DFT results

Task: estimate the HSE06 hybrid DFT result for a gold substitutional in carbon (C) [Fd-3m, cubic] (charge +2, spin 1/2, about C3v symmetry, nucleus: C with 4 C at 1.50 to 1.56 Å and 1 Au at 2.54 Å, 1.5 Å from the atom with the most spin, mean of 3 alike).
Answer: principal ¹³C hyperfine coupling constant of smallest magnitude -15.6 MHz, ¹³C hyperfine tensor eigenvalue with the second-largest absolute value -19.9 MHz, principal ¹³C hyperfine coupling constant of largest magnitude -21.2 MHz and core polarisation term of the ¹³C isotropic HFCC 1.11 MHz

Task: estimate the HSE06 hybrid DFT result for nickel at the silicon position in 3C-silicon carbide (3C polytype, charge +1, spin 1/2, about C3v symmetry, nucleus: C with 3 Si at 1.89 to 1.91 Å and 1 Ni at 1.93 Å, 1.93 Å from the atom with the most spin, mean of 3 alike).
Answer: principal ¹³C hyperfine coupling constant of smallest magnitude 1.95 MHz, ¹³C hyperfine tensor eigenvalue with the second-largest absolute value -12.8 MHz, principal ¹³C hyperfine coupling constant of largest magnitude 14.3 MHz and core polarisation term of the ¹³C isotropic HFCC 4.12 MHz